LiPdGa2 (Fm-3m) by DFT-r2SCAN → density 7.36 g/cm³, energy above competing phases 2 meV/atom, states at Fermi level 0.20 per eV per atom
LiLuSn2N4 (P2/m) by DFT-r2SCAN → density 8.25 g/cm³, energy above competing phases 76 meV/atom, cohesive energy 4.51 eV/atom
rhombohedral Cr₂Mn₆O₉ (R-3, no. 148) by r2SCAN+U → density 5.20 g/cm³, energy above competing phases 82 meV/atom
monoclinic HgCuSCl (P2/m, no. 10) by r2SCAN+rVV10 → density 6.42 g/cm³, energy above competing phases 1 meV/atom, cohesive energy 2.83 eV/atom; vs observed: HgCuSCl (orthorhombic): density 6.16 g/cm³ (298 K, experimental density)
MgBeH4 (I41/amd) by DFT-r2SCAN → density 1.26 g/cm³, energy above competing phases 6 meV/atom, cohesive energy 2.65 eV/atom
pyroxene NiCaGe₂O₆ by r2SCAN+U → density 4.79 g/cm³, energy above competing phases 6 meV/atom
monoclinic MnO₂H (C2/m, no. 12) by DFT-r2SCAN → density 4.06 g/cm³, energy above competing phases 42 meV/atom, cohesive energy 4.48 eV/atom; vs observed: MnO2H (manganite, P21/c): density 4.3 g/cm³ (specific gravity)
GdSI (Pmmn) by r2SCAN+rVV10 → density 5.02 g/cm³, energy above competing phases 14 meV/atom, cohesive energy 4.97 eV/atom; vs observed: GdSI (hexagonal, P-6): density 4.98 g/cm³ (X-ray density)
monoclinic FeCoCa₂O₆ (P2₁/c, no. 14) by r2SCAN+U → density 4.55 g/cm³, states at Fermi level 0.01 per eV per atom
CsLiF2 (C2/c) by DFT-r2SCAN → density 4.14 g/cm³, energy above competing phases -5 meV/atom
orthorhombic MgBa₂P₂ (Ibam, no. 72) by DFT-PBE → density 3.97 g/cm³, cohesive energy 3.47 eV/atom
Sm4Tl3Si2 (Cmmm) by DFT-r2SCAN → density 9.09 g/cm³, energy above competing phases 40 meV/atom, states at Fermi level 0.46 per eV per atom
monoclinic LiH₂PO₄·H₂O (C2, no. 5) by r2SCAN+D4 → density 1.85 g/cm³, energy above competing phases 45 meV/atom
orthorhombic FeMnCsTe₃ (Pmm2, no. 25) by DFT-r2SCAN → density 5.00 g/cm³, energy above competing phases 127 meV/atom, cohesive energy 3.12 eV/atom, states at Fermi level 0.20 per eV per atom
triclinic Mn₃CaB₈O₁₆ (P1, no. 1) by r2SCAN+U → density 3.79 g/cm³, energy above competing phases 41 meV/atom
monoclinic AgTlB₂Se₄ (P2/m, no. 10) by r2SCAN+rVV10 → density 5.98 g/cm³, energy above competing phases 107 meV/atom, cohesive energy 3.77 eV/atom
rhombohedral Cd₆Ag₂Pt₉Ba₂ (R-3m, no. 166) by DFT-r2SCAN → density 12.98 g/cm³, energy above competing phases 16 meV/atom, cohesive energy 4.03 eV/atom, states at Fermi level 0.34 per eV per atom
rhombohedral Fe₃Co₆Ge₃O₁₆ (R3m, no. 160) by r2SCAN+U → density 5.64 g/cm³, energy above competing phases 4 meV/atom
EuBeH4 (Cmcm) by DFT-PBE → density 4.20 g/cm³, energy above competing phases -43 meV/atom, cohesive energy 2.82 eV/atom, states at Fermi level 0.15 per eV per atom
NbOs2Ir (Cmcm), no spin by DFT-r2SCAN → density 18.61 g/cm³, cohesive energy 7.76 eV/atom, states at Fermi level 0.69 per eV per atom
hexagonal CuCaAs (P6₃/mmc, no. 194) by r2SCAN+rVV10 → density 5.05 g/cm³, energy above competing phases -86 meV/atom, cohesive energy 4.08 eV/atom
TaBr2F2 (Cmce) by r2SCAN+rVV10 → density 5.29 g/cm³, energy above competing phases 176 meV/atom, cohesive energy 4.65 eV/atom
monoclinic PaNa₃Se₄ (P2/c, no. 13) by r2SCAN+rVV10 → density 5.00 g/cm³, energy above competing phases -84 meV/atom, cohesive energy 4.16 eV/atom
YCmBr6 (R3) by r2SCAN+rVV10 → density 4.81 g/cm³, energy above competing phases 27 meV/atom, cohesive energy 4.24 eV/atom